Calculated properties

Crystal & Space group & Method & Result \\
\hline
AlCr$_{2}$S$_{4}$ & Fd$\bar{3}$m & r²SCAN & site moments (Al) 0.03 μB; site moments (Cr) 3.08 μB; site moments (S) -0.05 μB \\
CeN$_{3}$PuSr & P2$_{1}$/m & r²SCAN & site moments (Ce) 0.26 μB; site moments (Pu) 4.02 μB \\
Mn$_{3}$PaSe$_{6}$ & R3 & r²SCAN & site moments (Pa) 0.41 μB \\
spinel CrFeO$_{4}$Zn & Imma & r2SCAN+U & site moments (Fe) 4.00 μB; site moments (Cr) -2.45 μB \\
Ag$_{3}$Br$_{7}$Mn & Cm & r2SCAN+U+rVV10 & site moments (Mn) 4.41 μB \\
Cl$_{8}$KNpPb$_{2}$ & P2/m & r2SCAN+rVV10 & site moments (Np) 3.68 μB \\
Ca$_{8}$InZn$_{2}$ & Imm2 & r²SCAN & site moments (Zn) 0.14 μB; site moments (In) 0.04 μB \\
Np$_{2}$PtRbS$_{4}$ & Cmcm & r²SCAN & site moments (Pt) -0.14 μB; site moments (Np) 3.43 μB \\
Sr$_{2}$Mn$_{2}$CmO$_{7}$ & I4mm & r2SCAN+U & site moments (Cm) -6.35 μB \\
NaCeMgCl6 & P-31c & r2SCAN+U & site moments (Ce) 0.99 μB \\
Cr$_{2}$FeInO$_{8}$ & C2/m & r2SCAN+U & site moments (Fe) 3.84 μB; site moments (Cr) -0.70 μB \\
Br$_{8}$Cu$_{2}$NiRb$_{3}$ & P2$_{1}$/m & r2SCAN+U+rVV10 & site moments (Ni) 1.56 μB \\
Co$_{7}$Y$_{3}$Zn$_{2}$ & R$\bar{3}$m & r²SCAN & site moments (Zn) -0.05 μB \\
C8H18MnN16O6 & P-1 & r2SCAN+rVV10 & site moments (Mn) 4.25 μB \\
C15b LaMgNi$_{4}$ & - & r²SCAN & site moments (La) -0.05 μB; site moments (Ni) 0.24 μB \\
NiO$_{6}$Pt$_{2}$Rb$_{2}$ & C2/m & r2SCAN+U & site moments (Ni) 1.69 μB \\